Calculated properties

We ran HSE06 hybrid DFT on Rb2Ca(SeO3)2 (#166) and found that its computed band gap is 5.06 eV.
We ran r2SCAN meta-GGA on SmNi4Si (#65) and found that its shear modulus is 72.4 GPa, its Young's modulus is 189 GPa, its Poisson ratio is 0.31, its density is 8.42 g/cm³, its hydrostatic bulk modulus is 163 GPa and its universal anisotropy index is 0.20.
When BaNi2Sb2 (#12) is calculated with r2SCAN meta-GGA, the unscreened plasma energy of free electrons is 3.70 eV, the least unscreened plasma energy over polarisations is 3.13 eV, the lowest plasmon is 12.33 eV, the plasmonic quality −ε1/ε2 at 633 nm is 0.30, the sunlight absorbed by an opaque piece is 50 % and the daylight through a 10 nm film is 51 %.
When the 119Sn Mössbauer spectrum of Ti5Sn3S (#193) is calculated with r2SCAN meta-GGA, the isomer shift against CaSnO3 or SnO2 (Sn) is 1.72 mm/s, the quadrupole splitting (Sn) is -1.31 mm/s, the field gradient Vzz (Sn) is 14.0 ×10²¹ V/m² and the field gradient's asymmetry (Sn) is 0.89.
When Cu2Au7Al2 (#71) is calculated with r2SCAN meta-GGA, the reflectance (450 nm) is 49 %, the reflectance (550 nm) is 66 %, the reflectance (633 nm) is 73 % and the reflectance (650 nm) is 74 %.
When NaYBr4 (#10) is calculated with r²SCAN+rVV10 shifted to the HSE06 gap, the refractive index at long wavelengths is 1.81, the electronic permittivity is 3.29, the refractive index at 589 nm is 1.85, the birefringence at long wavelengths is 0.059, the birefringence at 589 nm is 0.067 and the Abbe number is 29.
When Ba2GaAsP (#59) is calculated with r²SCAN+rVV10, the wavelength (dip in reflectance) is 590 nm and the reflectance (dip in reflectance) is 29 %.
When BaAgMgF7 (P21/c) is calculated with HSE06 hybrid DFT, the computed band gap is 2.88 eV.
We ran r2SCAN meta-GGA on Zr6O2N (#58) and found that its mean Bader charge (Zr) is 0.86 e, its mean Bader charge (O) is -1.49 e and its mean Bader charge (N) is -1.93 e.
We ran r2SCAN meta-GGA on Na3In3GeO8 (#166) and found that its mean Bader charge (Na) is 0.87 e, its mean Bader charge (In) is 1.90 e, its mean Bader charge (Ge) is 2.43 e and its mean Bader charge (O) is -1.34 e.
When Sn2SbSe4 (Fdd2) is calculated with HSE06 hybrid DFT, the computed band gap with spin-orbit coupling is 0.00 eV.
When Ba4NpTa3O12 (#229) is calculated with r2SCAN meta-GGA, the net moment is 0.00 μB/atom.
We ran r2SCAN meta-GGA on Hf4GaC2 (#63) and found that its shear modulus is 118 GPa, its Young's modulus is 288 GPa, its Poisson ratio is 0.23, its density is 12.2 g/cm³, its hydrostatic bulk modulus is 175 GPa and its universal anisotropy index is 0.25.
We ran r2SCAN meta-GGA on Nb2VAlB8 (#191) and found that its colour CIELAB (L*) is 77, its colour CIELAB (a*) is -1, its colour CIELAB (b*) is 4 and its colour CIELAB (C*) is 4.
When LaMoON2 (#14) is calculated with r2SCAN meta-GGA, the states at the Fermi level is 0.14 per eV per atom.
When SrGdCuTeS2 (Cmcm) is calculated with r²SCAN+rVV10 shifted to the HSE06 gap, the refractive index at long wavelengths is 2.54, the electronic permittivity is 6.47, the refractive index at 589 nm is 2.79, the birefringence at long wavelengths is 0.114, the birefringence at 589 nm is 0.188 and the onset of direct absorption at 1 per μm is 2.45 eV.